DFT results

| formula | space group | system | theory | remark | result |
|---|---|---|---|---|---|
| HZO | Pc | (H_i + O_i) complex, polar orthorhombic phase, Hf and Zr in alternate (001) planes, charge +1, at a 3-fold site of O, C1 symmetry, local vibrational mode: the 3rd highest of 4, a bend or wag of H across its bond to O | PBEsol at r2SCAN's lattice | - | harm. freq. 910 1/cm |
| bare α-quartz SiO2(0001), closed by siloxane bridges | - | band of the symmetric C-H stretch of CH3 bonded to N (the higher in wavenumber of 2 such; one mode per cell) at the reacting site after the step Hf(NEtMe)4 → Hf(NEtMe)3* + NEtMe*, computational cell 1.4 nm² in area | r2SCAN+rVV10 | such values missed their lab check in r2SCAN+rVV10; the product may have lower forms | harm. freq. 3055 1/cm; fundamental frequency in the Morse oscillator model 2927 1/cm; ν̃_harm with H replaced by ²H 2201 1/cm |
| m-hafnium oxide | - | B_Hf, charge 0, C1 symmetry, local vibrational mode: the 3rd highest of 3, mostly of atoms other than the defect's B | r2SCAN | its lab check passed, but had no case like this | harm. freq. 967 1/cm; mode wavenumber in the harmonic approximation (defect B as B-10 rather than B-11) 968 1/cm |
| beta-Si3N4 | P63/m | N on Si's site, charge +2, Cs symmetry, local vibrational mode: the highest of 4 | r2SCAN | - | harm. freq. 1201 1/cm; harmonic LVM frequency (defect nitrogen as ¹⁵N instead of ¹⁴N) 1178 1/cm; ω_harm (¹⁴N → ¹⁵N at an N 1.35 Å from the defect N) 1195 1/cm |
| hydroxylated α-Al2O3(0001), with 15.3 bridging OH per nm² | - | band of the rock of SiH2 bonded to Cl and O (mixed with the twist of SiH2 bonded to Cl and O; one mode per cell) at the reacting site after the step O-H* + SiH2Cl2 → O-SiH2Cl* + HCl, 1.4 nm² cell | PBEsol | such values missed their lab check in r2SCAN+rVV10; the product may have lower forms | harm. freq. 652 1/cm |
| Ge(111) with an adlayer of H | - | band of the Ge-H stretch of GeH bonded to three Ge (one mode per cell) at the reacting site before the step GeH3(g) + H* → GeH4(g) (at a surface Ge atom), computational cell 1.2 nm² in area | rev-vdW-DF2 | - | harm. freq. 1950 1/cm |
| diamond cubic silicon | Fd-3m | (C_Si + F_i) complex, charge +1, C1 but nearly Cs symmetry, local vibrational mode: the 3rd highest of 4, mainly a stretch of Si-F | RPBE at r2SCAN's lattice | - | harmonic mode frequency ω (64-site supercell, Brillouin zone sampled at one point) 541 1/cm |
| 4H-silicon carbide | P63mc | (H_i + H_i) complex, 4H polytype, charge 0, C3v symmetry, local vibrational mode: the 2nd highest of 3, mainly a rattling of the whole H2 molecule, 2-fold degenerate | HSE06 at r2SCAN's lattice | - | harm. freq. 1321 1/cm |
| gaseous RhOBr2 | - | name: dibromooxorhodium | ωB97X-D3(BJ) | - | harmonic wavenumber of normal mode 1 of 6 in order of increasing frequency 72 1/cm; harmonic wavenumber of normal mode 2 of 6 in order of increasing frequency 94 1/cm; harmonic wavenumber of normal mode 3 of 6 in order of increasing frequency 188 1/cm; harmonic wavenumber of normal mode 4 of 6 in order of increasing frequency 278 1/cm; harmonic wavenumber of normal mode 5 of 6 in order of increasing frequency 337 1/cm; harmonic wavenumber of normal mode 6 of 6 in order of increasing frequency 1061 1/cm |
| B4 zinc oxide | - | Si_Zn, charge +2, C3v symmetry, local vibrational mode: the 2nd highest of 3, mainly a stretch of O-Si | RPBE at r2SCAN's lattice | its lab check passed, but had no case like this | harm. freq. 817 1/cm |
| c-indium oxide | - | (N_O + Vac_In) complex, charge +4, C1 symmetry, local vibrational mode: the 5th highest of 6 found about its light atoms, mostly of atoms other than the defect's N | r2SCAN | its lab check passed, but had no case like this; further local modes may be missing | harm. freq. 737 1/cm; harmonic LVM frequency (defect nitrogen as ¹⁵N instead of ¹⁴N) 735 1/cm; harmonic LVM frequency with one ¹⁶O located 1.30 Å from the defect N replaced by ¹⁸O 717 1/cm |
| gaseous Pt(OH)⁻ | - | singlet, anion of: hydroxoplatinum | ωB97X-D3(BJ) | - | harmonic wavenumber of normal mode 1 of 3 in order of increasing frequency 598 1/cm; harmonic wavenumber of normal mode 2 of 3 in order of increasing frequency 903 1/cm; harmonic wavenumber of normal mode 3 of 3 in order of increasing frequency 3795 1/cm |
| wurtzite GaN | P63mc | Al on Ga's site next to interstitial H, charge +1, Cs symmetry, local vibrational mode: the highest of 6, mainly a stretch of N-H | PBEsol at r2SCAN's lattice | - | harm. freq. 3441 1/cm |
| gaseous V(NH2)⁺ | - | quartet, cation of: amidovanadium | ωB97X-D3(BJ) | - | harmonic wavenumber of normal mode 1 of 6 in order of increasing frequency 565 1/cm; harmonic wavenumber of normal mode 2 of 6 in order of increasing frequency 658 1/cm; harmonic wavenumber of normal mode 3 of 6 in order of increasing frequency 749 1/cm; harmonic wavenumber of normal mode 4 of 6 in order of increasing frequency 1582 1/cm; harmonic wavenumber of normal mode 5 of 6 in order of increasing frequency 3514 1/cm; harmonic wavenumber of normal mode 6 of 6 in order of increasing frequency 3598 1/cm |